{"formula": "Li2SnF6", "sg": "P-31m", "xc": "r2SCAN0", "computed VBM–CBM gap [eV]": 8.97}
{"formula": "MnFeCoPd", "sg": "I-4m2", "xc": "PBEsol+SOC", "remark": "not the ground state", "net spin moment [μB/atom]": 1.20}
{"formula": "Zr2PtIr3Si4", "sg": "P-4m2", "xc": "HSE06", "computed VBM–CBM gap [eV]": 0.00}
{"formula": "V2Re2Mo3", "sg": "C2/m", "xc": "r2SCAN", "ΔE_f [eV atom⁻¹]": -0.18}